Computed values

evGW@r²SCAN predicts that CaN$_{2}$Cl$_{2}$ in C2/m, no. 12 (+0.8% biaxial strain in the (001) plane) has a computed band-gap energy of 11.00 eV.